1. hydroxylated α-cristobalite SiO₂(101) (4.9 OH/nm², single silanols), etch step (*O)3SiF + HCl(g) + NH3(g) → (*O)2SiClF + *OH + NH3(g) (HCl breaking the Si-O back bond, with NH3 as the proton's relay), 1.63 nm² surface cell: rev-vdW-DF2//r2SCAN+rVV10 (remark: r2SCAN+rVV10 missed its lab check on barriers; a higher saddle may lie on the way; a proton is already shared or passed in the adsorbed state; the saddle covers only a later part of the step) activation barrier (from the adsorbed state) 2.05 eV